{"compound": "FeNiN", "space_group": "P4/mmm", "method": "GGA-PBEsol", "atomic volume [Å3/atom]": 9.3}
{"compound": "TiHf2NbO8", "space_group": "Cmmm", "method": "GGA-PBEsol", "net magnetization [Bohr magnetons per atom]": 0.07}